{"formula": "corundum (Al2O3)", "case": "interstitial W, spin magnetic moments of 1 and 0 μB in charge states +5 and +4, respectively", "xc": "DD-r²SCAN", "remark": "one charge is never the lowest (negative U); the same atoms are lower as another defect; it has rearranged away from the named sites; a lower electronic state was found; an unsure charge correction; one vibration describes it poorly; such barriers missed their lab check, and real ones can be far lower", "ΔEb for hole capture, q = +4 (classical, from potential energy curves along the configuration coordinate) [eV]": 1.01, "Marcus hole-capture barrier, q = +4 [eV]": 0.51}
{"formula": "Ti-Al compound TiAl", "sg": "P4/mmm", "case": "free-standing 1.85 nm thick (111) film, hkl and uvw in the 4-atom cell basis, number of atomic layers = 8, temperature 300 K, transport direction [11-2]", "xc": "RPBE on rescaled r²SCAN geometries", "remark": "not checked against measurements; a lower magnetic state may have been missed; functionals differ widely on its moments", "ballistic conductance per unit width at E − EF = -0.2 eV [G₀/nm]": 12.1, "ballistic conductance per unit width at E − EF = -0.1 eV [G₀/nm]": 12.0, "ballistic conductance per unit width at E − EF = +0.1 eV [G₀/nm]": 10.8, "ballistic conductance per unit width at E − EF = +0.2 eV [G₀/nm]": 11.3}
{"formula": "amorphous ternary oxide containing indium and zinc in a mole ratio of 1 to 2", "case": "Zn atom (neighbours O at 1.83, 1.92 and 1.93 Å; nearest metal Zn at 2.78 Å; 2.28 Å from the defect) at an O vacancy (charge +2; the missing O was bonded to 1 In and 3 Zn; nearest metals Zn at 2.3 Å, In at 2.4 Å, Zn at 2.8 Å, Zn at 2.9 Å and Zn at 3.0 Å)", "xc": "LAK on r²SCAN geometries", "remark": "such values missed their lab check; a learned potential made the glass", "QCC C_Q for Zn-67 [MHz]": 56.0, "EFG asymmetry parameter η": 0.40}
{"formula": "amorphous Ga-Zn oxide (Ga:Zn = 1:5)", "case": "Ga atom (with a share of the trapped electrons; neighbours O at 1.87, 1.89 and 1.89 Å; nearest metal Zn at 2.41 Å; 1.49 Å from the defect) at an O vacancy with one H 2.3 Å away (charge -1; as H on metal; the missing O was bonded to 1 Ga and 3 Zn; the metals nearest to the vacant site are Zn at 1.3 Å, Ga at 1.5 Å, Zn at 2.0 Å, Zn at 2.4 Å and Zn at 3.5 Å)", "xc": "r²SCAN", "remark": "a learned potential made the glass; metals trap two of the electrons, and in HSE06 such forms are almost never as stable as charge +1", "Δns in the atomic sphere relative to the same atom without the defect": 0.08}
{"formula": "β-Si3N4", "case": "Al-Al pair (Al(Si)–Al(Si)), charge -1, spin 1/2, about Cs symmetry, nucleus: N with 1 Si at 1.73 Å and 2 Al at 1.87 Å, with the most spin", "xc": "DD-PBE0 on HSE06 geometries", "isotropic hyperfine parameter A_iso of ¹⁴N [MHz]": 22.6, "¹⁴N dipolar HFCC A_dip (A∥ = A_iso + 2A_dip) [MHz]": 36.7, "¹⁴N nuclear quadrupole coupling constant [MHz]": 5.06, "N↑ − N↓ in the atom's Voronoi cell [electrons]": 0.762}
{"formula": "pristine (0001) facet of Co", "case": "ordered monolayer of the amine C10H6F17N (R-NH2 → RNH2*, R = 1H,1H,2H,2H-perfluorodecyl), Γ = 3.17 molecules nm⁻², 1/cell", "xc": "r²SCAN+rVV10 on rev-vdW-DF2 geometries", "remark": "not checked against measurements", "monolayer formation energy per molecule from the uncoated substrate and the vapor (negative values favorable) [eV]": -1.90, "bare-surface work function Φ0 [eV]": 5.11}
{"formula": "amorphous ternary oxide containing indium and zinc in a mole ratio of 5 to 1", "case": "O atom (bonded to 4 In; 3.79 Å from the defect) at an O vacancy (charge 0; the missing O was bonded to 4 In; nearest metals In at 1.9 Å, In at 2.3 Å, In at 2.5 Å, In at 2.7 Å and Zn at 3.1 Å)", "xc": "r²SCAN", "remark": "such values missed their lab check; a learned potential made the glass; it may ionize in a larger cell", "¹⁷O NMR quadrupolar coupling parameter C_Q [MHz]": -3.04, "EFG asymmetry parameter η": 0.17}
{"formula": "pristine TiO2-terminated (001) facet of SrTiO3 in its tetragonal phase", "case": "etch step CH2F2(g) → CH2F (on 1 O and 1 Ti) + F (on 1 Ti) (CH2F2 breaking its C-F bond), 1.21 nm² slab cell", "xc": "r²SCAN+rVV10", "remark": "not checked against measurements", "pre-reaction adsorption energy, negative for a bound state [eV]": -0.69, "ΔE from the separated reactants to the product [eV]": -2.29}
{"formula": "HfF4(100) surface", "case": "ligand transfer F* + HCOOH → HCOO* + HF, which hands HCOO to a top Hf atom (originally bonded to 6 F), 1.52 nm² slab cell", "xc": "HSE06-D3(BJ)//r²SCAN+rVV10", "remark": "not checked against measurements; the product has a lower form", "energy change of reaction, separated reactants to products after desorption [eV]": 0.11, "desorption energy of the volatile product [eV]": 1.01}
{"formula": "O interstitial in 3:1:1 (In:Ga:Zn) amorphous In-Ga-Zn oxide", "case": "where at net charge 0 the defect is a peroxide dumbbell, its two O ends bound to In at 2.26/2.29/2.31 Å and 2.27/2.28 Å respectively", "xc": "HSE06 (relaxed in HSE06)", "remark": "a learned potential made the glass; not checked against measurements, and a related check on crystals missed; one site in one model; includes a lasting rearrangement of the glass", "effective Hubbard correlation energy U of the defect [eV]": -0.48}
{"formula": "WCl5* → WCl4* + Cl* on tetragonal WSi2(112), Si-terminated, 4.8 CH3 nm⁻² precoverage", "case": "slab cell with a surface area of 1.24 nm²", "xc": "harmonic transition-state theory on optB88-vdW//rev-vdW-DF2", "remark": "the same calculation in rev-vdW-DF2 missed its lab check on clean surfaces' barriers; an adsorbed state may be short-lived; the surface itself rearranges; the layer rearranges into a higher form than its reference, and a lower one may exist; getting through the layer probably has a higher barrier; may be too fast, as any rise to the separated fragments isn't counted", "base-10 logarithm of the forward reaction rate constant in s⁻¹ at 200 °C": 4.0, "base-10 logarithm of the forward reaction rate constant in s⁻¹ at 300 °C": 5.4, "base-10 logarithm of the forward reaction rate constant in s⁻¹ at 400 °C": 6.3}
{"formula": "α-cristobalite SiO2(101) surface with 4.9 single silanol groups per nm²", "case": "band of the O-H stretch of hydrogen-bonded OH bonded to Si (one mode per cell) at the reacting site before the step O-MoOCl3* + NH3 → O-MoOCl2(NH2)* + HCl (earlier: MoOCl4 binds at O-H and loses Cl as HCl), 1.6 nm² per periodic cell", "xc": "rev-vdW-DF2", "average length of the stretching bonds [angstrom]": 0.979}